Simulation summary

ZrTeS4, two-dimensional (2D) nanosheet | r²SCAN+D3(BJ)-ATM | ionization potential: 6.24 eV
BiLaO2Te in I4mm, no. 107, Ge_Bi defect, substituted fraction x = 1/5 | HSE06 hybrid DFT | calculated maximum gap around the Fermi energy: 1.739 eV | calculated E_gap (HOMO-LUMO): 0.000 eV